Simulation summary

1. gaseous TaCl4I⁻, doublet, anion of: tetrachloroiodotantalum: ωB97X-D3(BJ) largest Cl-Ta-I angle 179 degrees